Computed values

Compound  Case  Method  Remark  Net Pt growth per cycle (300 °C) [atoms/nm²]  Net Si growth per cycle (300 °C) [atoms/nm²]  Net Pt growth per cycle (400 °C) [atoms/nm²]  Net Si growth per cycle (400 °C) [atoms/nm²]
thermal ALD of PtSi on Si-terminated PtSi(011) (axes b < a < c) from Pt(CH3)3Cp, then Si2H6  doses: 10 Pa for 2 s then 100 Pa for 10 s, with 5 s purges  a mean-field microkinetic model on optB88-vdW//rev-vdW-DF2 (worse than guessing on published processes)  this model missed its lab check; the model has no sink for the precursor's carbon, so any that stays limits growth; saturation is unsure, as dense layers rebuild the surface; no growth of PtSi, with solid C favoured; that may be false, as this functional puts deposition too far uphill; not yet steady  0.0083  0.0083  0.0071  0.0071